{"compound": "RhPtGe", "space_group": "F4̄3m", "method": "PET-OMat-S (machine-learned potential)", "Voigt–Reuss–Hill shear modulus [GPa]": 65.78, "Young's modulus E in the Hill approximation [GPa]": 175.5, "C11 [GPa]": 316.2, "C12 [GPa]": 105.9, "C44 [GPa]": 47.58, "Voigt-Reuss-Hill Poisson ratio ν_VRH": 0.334}
{"compound": "ScCuSe₂", "space_group": "P3̄m1", "method": "PBEsol", "Voigt–Reuss–Hill shear modulus [GPa]": 35.64, "Young's modulus E in the Hill approximation [GPa]": 94.05, "C11 [GPa]": 137.1, "C12 [GPa]": 56.51, "C13 [GPa]": 58.79, "C33 [GPa]": 161.0}
{"compound": "NiMo₃Al₂B₄", "space_group": "Cm", "method": "SevenNet-l3i5 (machine-learned potential)", "Voigt–Reuss–Hill shear modulus [GPa]": 92.61, "Young's modulus E in the Hill approximation [GPa]": 245.2, "maximum zone-centre phonon frequency ω_max of the modelled cell [1/cm]": 758.9, "energy relative to the composition-weighted average of Ni₂AlB₂ and Mo₂AlB₂ in their Cmmm forms [meV atom⁻¹]": 10.18, "Voigt-Reuss-Hill Poisson ratio ν_VRH": 0.324, "isotropic aggregate V_P [km/s]": 7.226}
{"compound": "Sr₂MgS₂I₂", "space_group": "I4/mmm", "method": "MACE-MPA-0 (machine-learned potential)", "Voigt–Reuss–Hill shear modulus [GPa]": 17.11, "Young's modulus E in the Hill approximation [GPa]": 44.22, "C11 [GPa]": 68.37, "C12 [GPa]": 31.07, "C13 [GPa]": 17.48, "C33 [GPa]": 55.68}
{"compound": "CaLaO4", "space_group": "Cm", "method": "MACE-MPA-0 (machine-learned potential)", "Voigt–Reuss–Hill shear modulus [GPa]": 24.48, "Young's modulus E in the Hill approximation [GPa]": 66.08, "Voigt-Reuss-Hill Poisson ratio ν_VRH": 0.349, "isotropic aggregate V_P [km/s]": 4.962, "polycrystalline shear wave velocity [km/s]": 2.387, "θ_D from elastic constants [K]": 319.4}
{"compound": "W₇Ag", "space_group": "Cmmm", "method": "PET-MAD-S 1.6 (machine-learned potential)", "remark": "doubtful: the cell is unstable against strain in DFT", "Voigt–Reuss–Hill shear modulus [GPa]": 74.64, "Young's modulus E in the Hill approximation [GPa]": 201.1, "Voigt-Reuss-Hill Poisson ratio ν_VRH": 0.347, "isotropic aggregate V_P [km/s]": 4.208, "polycrystalline shear wave velocity [km/s]": 2.036, "θ_D from elastic constants [K]": 269.9}
{"compound": "Ti5TaN6", "space_group": "C2/m", "method": "SevenNet-l3i5 (machine-learned potential)", "Voigt–Reuss–Hill shear modulus [GPa]": 126.7, "Young's modulus E in the Hill approximation [GPa]": 332.6, "Voigt-Reuss-Hill Poisson ratio ν_VRH": 0.313, "isotropic aggregate V_P [km/s]": 8.087, "polycrystalline shear wave velocity [km/s]": 4.221, "θ_D from elastic constants [K]": 656.6}
{"compound": "SnC₇", "space_group": "P4̄3m", "method": "MACE-MPA-0 (machine-learned potential)", "Voigt–Reuss–Hill shear modulus [GPa]": 122.2, "Young's modulus E in the Hill approximation [GPa]": 308.3, "maximum zone-centre phonon frequency ω_max of the modelled cell [1/cm]": 1023, "ΔH_mix from the Fd3̄m end members Sn and C [meV atom⁻¹]": 1311, "Voigt-Reuss-Hill Poisson ratio ν_VRH": 0.261, "empirical-model Hv [GPa]": 18.46}
{"compound": "ScNi3PtAu", "space_group": "R3m", "method": "MACE-MPA-0 (machine-learned potential)", "Voigt–Reuss–Hill shear modulus [GPa]": 70.63, "Young's modulus E in the Hill approximation [GPa]": 184.6, "maximum zone-centre phonon frequency ω_max of the modelled cell [1/cm]": 282.0, "Voigt-Reuss-Hill Poisson ratio ν_VRH": 0.307, "isotropic aggregate V_P [km/s]": 4.634, "polycrystalline shear wave velocity [km/s]": 2.445}
{"compound": "Pt4NiAl2Co3", "space_group": "Amm2", "method": "PET-OMat-S (machine-learned potential)", "Voigt–Reuss–Hill shear modulus [GPa]": 83.61, "Young's modulus E in the Hill approximation [GPa]": 218.4, "maximum zone-centre phonon frequency ω_max of the modelled cell [1/cm]": 313.8, "Voigt-Reuss-Hill Poisson ratio ν_VRH": 0.306, "isotropic aggregate V_P [km/s]": 4.744, "polycrystalline shear wave velocity [km/s]": 2.507}
{"compound": "LaScZrPt2", "space_group": "F222", "method": "PET-OMat-S (machine-learned potential)", "Voigt–Reuss–Hill shear modulus [GPa]": 23.38, "Young's modulus E in the Hill approximation [GPa]": 65.13, "Voigt-Reuss-Hill Poisson ratio ν_VRH": 0.393, "isotropic aggregate V_P [km/s]": 3.749, "polycrystalline shear wave velocity [km/s]": 1.576, "θ_D from elastic constants [K]": 185.3}
{"compound": "Y2PtIn", "space_group": "P4/mmm", "method": "PET-OMat-S (machine-learned potential)", "Voigt–Reuss–Hill shear modulus [GPa]": 43.86, "Young's modulus E in the Hill approximation [GPa]": 111.0, "C11 [GPa]": 150.0, "C12 [GPa]": 70.99, "C13 [GPa]": 30.25, "C33 [GPa]": 149.8}
{"compound": "Ba2Sr8Mg", "space_group": "C2/m", "method": "PET-MAD-S 1.6 (machine-learned potential)", "Voigt–Reuss–Hill shear modulus [GPa]": 5.41, "Young's modulus E in the Hill approximation [GPa]": 14.25, "Voigt-Reuss-Hill Poisson ratio ν_VRH": 0.318, "isotropic aggregate V_P [km/s]": 2.689, "polycrystalline shear wave velocity [km/s]": 1.389, "θ_D from elastic constants [K]": 122.6}
{"compound": "Ge₅SeS₅", "space_group": "P1", "method": "PET-OMat-S (machine-learned potential)", "Voigt–Reuss–Hill shear modulus [GPa]": 21.77, "Young's modulus E in the Hill approximation [GPa]": 52.93, "maximum zone-centre phonon frequency ω_max of the modelled cell [1/cm]": 248.0, "energy relative to the composition-weighted average of Ge₅Se₆ and Ge₅S₆ in their C2/m forms [meV atom⁻¹]": 1.006, "Voigt-Reuss-Hill Poisson ratio ν_VRH": 0.216, "isotropic aggregate V_P [km/s]": 3.749}
{"compound": "TiNbAu₈", "space_group": "P4/m", "method": "SevenNet-l3i5 (machine-learned potential)", "Voigt–Reuss–Hill shear modulus [GPa]": 17.35, "Young's modulus E in the Hill approximation [GPa]": 50.10, "maximum zone-centre phonon frequency ω_max of the modelled cell [1/cm]": 170.0, "energy relative to the composition-weighted average of TiAu₄ and NbAu₄ in their I4/m forms [meV atom⁻¹]": 0.035, "Voigt-Reuss-Hill Poisson ratio ν_VRH": 0.444, "isotropic aggregate V_P [km/s]": 3.260}
{"compound": "Zn₃Se₂Te", "space_group": "P6₃mc", "method": "PBEsol", "Voigt–Reuss–Hill shear modulus [GPa]": 26.04, "Young's modulus E in the Hill approximation [GPa]": 68.05, "C11 [GPa]": 94.98, "C12 [GPa]": 43.55}
{"compound": "Ag₃Al₄", "space_group": "R3̄m", "method": "MACE-MPA-0 (machine-learned potential)", "Voigt–Reuss–Hill shear modulus [GPa]": 26.83, "Young's modulus E in the Hill approximation [GPa]": 72.77, "C11 [GPa]": 106.8, "C12 [GPa]": 67.41, "C13 [GPa]": 64.59, "C33 [GPa]": 163.7}
{"compound": "LaYO3", "space_group": "C2/m", "method": "HISS", "Voigt–Reuss–Hill shear modulus [GPa]": 49.85, "Young's modulus E in the Hill approximation [GPa]": 133.4, "energy relative to the composition-weighted average of La₂O₃ and Y₂O₃ in their P3̄m1 forms [meV atom⁻¹]": 30.47, "Voigt-Reuss-Hill Poisson ratio ν_VRH": 0.339, "isotropic aggregate V_P [km/s]": 5.766, "polycrystalline shear wave velocity [km/s]": 2.849}
{"compound": "Ta8Ni", "space_group": "I4/mmm", "method": "EAM (force field)", "Voigt–Reuss–Hill shear modulus [GPa]": 54.60, "Young's modulus E in the Hill approximation [GPa]": 147.9, "C11 [GPa]": 198.4, "C12 [GPa]": 151.6, "C13 [GPa]": 149.5, "C33 [GPa]": 235.2}
{"compound": "Fe₂Pd₄Ni₅", "space_group": "C2/m", "method": "EAM (force field)", "Voigt–Reuss–Hill shear modulus [GPa]": 45.77, "Young's modulus E in the Hill approximation [GPa]": 124.7, "maximum zone-centre phonon frequency ω_max of the modelled cell [1/cm]": 251.5, "Voigt-Reuss-Hill Poisson ratio ν_VRH": 0.363, "isotropic aggregate V_P [km/s]": 4.630, "polycrystalline shear wave velocity [km/s]": 2.148}
{"compound": "SrCaNiZn", "space_group": "R3m", "method": "MACE-MPA-0 (machine-learned potential)", "Voigt–Reuss–Hill shear modulus [GPa]": 12.45, "Young's modulus E in the Hill approximation [GPa]": 32.19, "C11 [GPa]": 52.04, "C12 [GPa]": 22.81, "C13 [GPa]": 13.64, "C33 [GPa]": 35.41}
{"compound": "Ti₃Ir₂NiGa₂Si", "space_group": "Amm2", "method": "PBEsol", "Voigt–Reuss–Hill shear modulus [GPa]": 96.97, "Young's modulus E in the Hill approximation [GPa]": 249.9, "maximum zone-centre phonon frequency ω_max of the modelled cell [1/cm]": 361.6, "energy relative to the composition-weighted average of Ti₃Ir₂NiGa₃ and Ti₃Ir₂NiSi₃ in their P6̄2m forms [meV atom⁻¹]": -20.86, "Voigt-Reuss-Hill Poisson ratio ν_VRH": 0.289, "isotropic aggregate V_P [km/s]": 5.743}
{"compound": "Ni₅Ge", "space_group": "C2/m", "method": "PET-OMat-S (machine-learned potential)", "Voigt–Reuss–Hill shear modulus [GPa]": 64.88, "Young's modulus E in the Hill approximation [GPa]": 174.6, "Voigt-Reuss-Hill Poisson ratio ν_VRH": 0.346, "isotropic aggregate V_P [km/s]": 5.500, "polycrystalline shear wave velocity [km/s]": 2.670, "θ_D from elastic constants [K]": 400.1}
{"compound": "SnSi2N4", "space_group": "Pm", "method": "MACE-MPA-0 (machine-learned potential)", "Voigt–Reuss–Hill shear modulus [GPa]": 66.16, "Young's modulus E in the Hill approximation [GPa]": 172.2, "Voigt-Reuss-Hill Poisson ratio ν_VRH": 0.301, "empirical-model Hv [GPa]": 9.990, "isotropic aggregate V_P [km/s]": 7.260, "polycrystalline shear wave velocity [km/s]": 3.873}
{"compound": "LaScH2I4", "space_group": "C2/m", "method": "PET-MAD-S 1.6+D3(BJ) (machine-learned potential)", "Voigt–Reuss–Hill shear modulus [GPa]": 14.26, "Young's modulus E in the Hill approximation [GPa]": 35.98, "maximum zone-centre phonon frequency ω_max of the modelled cell [1/cm]": 952.6, "energy relative to the composition-weighted average of LaHI₂ and ScHI₂ in their P63/mmc forms [meV atom⁻¹]": 31.35, "Voigt-Reuss-Hill Poisson ratio ν_VRH": 0.262}
{"compound": "Cs₂NiCl₅", "space_group": "I4mm", "method": "PET-OMat-S (machine-learned potential)", "Voigt–Reuss–Hill shear modulus [GPa]": 4.73, "Young's modulus E in the Hill approximation [GPa]": 12.17, "C11 [GPa]": 14.37, "C12 [GPa]": 5.87, "C13 [GPa]": 7.64, "C33 [GPa]": 15.32}
{"compound": "WPd₉Zn₂", "space_group": "P4/mmm", "method": "PET-MAD-S 1.6 (machine-learned potential)", "Voigt–Reuss–Hill shear modulus [GPa]": 69.51, "Young's modulus E in the Hill approximation [GPa]": 182.4, "C11 [GPa]": 231.7, "C12 [GPa]": 129.5, "C13 [GPa]": 129.5, "C33 [GPa]": 215.4}
{"compound": "Ti₄Fe₂PdPtSb₄", "space_group": "I4̄", "method": "MACE-MPA-0 (machine-learned potential)", "Voigt–Reuss–Hill shear modulus [GPa]": 49.63, "Young's modulus E in the Hill approximation [GPa]": 134.1, "maximum zone-centre phonon frequency ω_max of the modelled cell [1/cm]": 246.7, "energy relative to the composition-weighted average of Ti₂FePtSb₂ and Ti₂FePdSb₂ in their I4̄2d forms [meV atom⁻¹]": 0.470, "Voigt-Reuss-Hill Poisson ratio ν_VRH": 0.351, "isotropic aggregate V_P [km/s]": 5.081}
{"compound": "CoO₈Cl₂", "space_group": "R3̄", "method": "rVV10", "Voigt–Reuss–Hill shear modulus [GPa]": 18.52, "Young's modulus E in the Hill approximation [GPa]": 43.83, "C11 [GPa]": 60.09, "C12 [GPa]": 16.70, "C13 [GPa]": 11.26, "C33 [GPa]": 26.64}
{"compound": "CaBi₂O₄", "space_group": "C2/m", "method": "PBEsol", "Voigt–Reuss–Hill shear modulus [GPa]": 30.85, "Young's modulus E in the Hill approximation [GPa]": 77.67, "Voigt-Reuss-Hill Poisson ratio ν_VRH": 0.259, "isotropic aggregate V_P [km/s]": 3.621, "polycrystalline shear wave velocity [km/s]": 2.065, "θ_D from elastic constants [K]": 265.1}
{"compound": "RbLiWO₄", "space_group": "I4̄", "method": "PBEsol", "Voigt–Reuss–Hill shear modulus [GPa]": 10.74, "Young's modulus E in the Hill approximation [GPa]": 27.50, "C11 [GPa]": 49.04, "C12 [GPa]": 12.87, "C13 [GPa]": 13.25}
{"compound": "Hf₂InAl", "space_group": "P4/mmm", "method": "PET-OMAD-S (machine-learned potential)", "Voigt–Reuss–Hill shear modulus [GPa]": 56.95, "Young's modulus E in the Hill approximation [GPa]": 145.0, "C11 [GPa]": 180.1, "C12 [GPa]": 71.70, "C13 [GPa]": 73.63, "C33 [GPa]": 162.7}